Calculated properties

## NaTlMnBr6 (space group P312)
r²SCAN+U+rVV10 results
basal-plane hole effective mass: 1.5 m₀
c-axis hole mass m$_{h}$,c: 1.1 m₀

## BrCl$_{4}$NaU (space group No. 12)
r²SCAN+U results
hole mass m$_{h}$ at 2 degrees from [101]: 8.2 m₀

## MgS$_{4}$TbTm (space group No. 74)
DFT (r2SCAN) results
hole mass along the b-axis: 1.2 m₀
c-axis hole mass m$_{h}$,c: 1.2 m₀
hole eff. mass (a direction): 1.3 m₀

## Cl$_{6}$GeMn$_{2}$ (space group No. 12)
r²SCAN+U+rVV10 results
hole effective mass at 18° from the normal to the ab plane: 1.7 m₀
hole mass along the b-axis: 3.1 m₀
hole effective mass at 18° from the a axis: 25 m₀

## Cl$_{6}$TiV (space group No. 162)
r²SCAN+U+rVV10 results
basal-plane hole effective mass: 30 m₀
c-axis hole mass m$_{h}$,c: 43 m₀

## FeGaO$_{6}$Sb (space group No. 15)
r²SCAN+U results
hole effective mass at 19° from the normal to the ab plane: 1.6 m₀
hole mass along the b-axis: 2.1 m₀
hole effective mass at 19° from the a axis: 5.2 m₀

## NiCo3O8 (space group R-3m)
r²SCAN+U+rVV10 results
basal-plane hole effective mass: 2.8 m₀
c-axis hole mass m$_{h}$,c: 1.7 m₀

## Br$_{4}$OPbV (space group No. 5)
r²SCAN+U+rVV10 results
hole effective mass at 8° from the a axis: 2.5 m₀
hole mass along the b-axis: 3.0 m₀
hole effective mass at 8° from the normal to the ab plane: 6.2 m₀

## Na2Li2SrBi2 (space group R-3m)
r²SCAN+rVV10 results
basal-plane hole effective mass: 0.30 m₀
c-axis hole mass m$_{h}$,c: 9.4 m₀

## Cr$_{2}$N$_{7}$Sr$_{5}$ (space group No. 2)
DFT (r2SCAN) results
effective mass of holes at 11° to the b-axis: 14 m₀
hole effective mass at 12° from the normal to the ab plane: 46 m₀

## Eu$_{3}$MgO$_{9}$Ta$_{2}$ (space group No. 164)
DFT (r2SCAN) results
basal-plane hole effective mass: 31 m₀

## RhGeSe (space group P21)
DFT (r2SCAN) results
effective mass of holes at 10° to the bc-plane normal: 0.31 m₀
hole mass along the b-axis: 0.85 m₀
valence-band hole effective mass at an angle of 10° to c: 1.3 m₀

## AsLi$_{2}$ScSe$_{4}$ (space group No. 10)
DFT (r2SCAN) results
hole effective mass at 14° from the a axis: 0.15 m₀
hole effective mass at 14° from the normal to the ab plane: 0.61 m₀
hole mass along the b-axis: 0.82 m₀

## Mg$_{3}$O$_{4}$V (space group No. 13)
r²SCAN+U results
hole effective mass perpendicular to the ab plane: 12 m₀
hole eff. mass (a direction): 21 m₀
hole mass along the b-axis: 25 m₀

## B$_{2}$K$_{2}$La$_{2}$O$_{7}$ (space group No. 14)
DFT (r2SCAN) results
c-axis hole mass m$_{h}$,c: 4.7 m₀
hole mass along the b-axis: 11 m₀

## Ag$_{2}$IrO$_{6}$Sr$_{2}$ (space group No. 12)
DFT (r2SCAN) results
hole mass m$_{h}$ at 7 degrees from [101]: 1.6 m₀
hole mass along the b-axis: 2.1 m₀
hole mass m$_{h}$ at 6 degrees from [10$\bar{1}$]: 3.1 m₀

## scheelite CeNbO$_{4}$
r²SCAN+U results
basal-plane hole effective mass: 21 m₀
c-axis hole mass m$_{h}$,c: 21 m₀

## AgBr$_{6}$LiMn$_{2}$ (space group No. 146)
r²SCAN+U+rVV10 results
basal-plane hole effective mass: 3.7 m₀
c-axis hole mass m$_{h}$,c: 3.7 m₀

## C$_{8}$H$_{15}$N$_{3}$O$_{2}$S (space group No. 2)
r²SCAN+rVV10 results
hole mass m$_{h}$ at 17 degrees from [110]: 31 m₀

## Cs$_{3}$InO$_{3}$ (space group No. 14)
r²SCAN+rVV10 results
effective mass of holes at 14° to the bc-plane normal: 12 m₀
hole mass along the b-axis: 14 m₀
valence-band hole effective mass at an angle of 14° to c: 19 m₀

## Ba$_{2}$In$_{2}$O$_{6}$Sr (space group No. 139)
DFT (r2SCAN) results
basal-plane hole effective mass: 0.66 m₀

## C13H14BrNO3 (space group C2)
r²SCAN+rVV10 results
hole mass along the b-axis: 5.7 m₀
valence-band hole effective mass at an angle of 13° to c: 8.3 m₀
effective mass of holes at 13° to the bc-plane normal: 28 m₀

## Cl$_{8}$Nb$_{3}$ (space group No. 164)
r²SCAN+rVV10 results
basal-plane hole effective mass: 3.7 m₀
c-axis hole mass m$_{h}$,c: 20 m₀

## Cr$_{2}$LaO$_{8}$Rb (space group No. 126)
DFT (r2SCAN) results
basal-plane hole effective mass: 3.6 m₀
c-axis hole mass m$_{h}$,c: 2.6 m₀